Simulation summary

Within r2SCAN+rVV10, C₁₆H₁₄N₂O₁₀ [P1̄] is found to have a number of 2p electrons per nitrogen atom in filled states of 3.1 and a VBM-referenced center of mass of the occupied N 2p partial DOS of -4.06 eV.